transition-state theory on r2SCAN+rVV10 run on a-HfO₂ (F coverage: 6.7 nm⁻²), MoO2Cl2 adsorbed on a full inhibitor layer of (dimethylamino)trimethylsilane (bound by SiMe3(NMe2) + F* → C2H6N* + SiC3H9F; 2.5 per nm²), 10 Pa gas pressure, 1.19 nm² cell (remark: not checked against measurements; one patch of a glass that a learned potential made; the slab has a lower form; with estimated vibrations) finished: log10(θ) at adsorption-desorption equilibrium for the intact molecule, 400 °C, reactions ignored = -4.2